{"compound": "CoCuSi₄", "space_group": "P4/mmm, tetragonal", "method": "DFT (PBEsol)", "density [g/cm³]": 4.88, "states at Fermi level [per eV per atom]": 0.27}
{"compound": "Na₂PtCl₆", "space_group": "P2₁/c, monoclinic", "method": "r²SCAN+rVV10", "density [g/cm³]": 3.73, "energy above competing phases [meV/atom]": -69, "cohesive energy [eV/atom]": 3.19}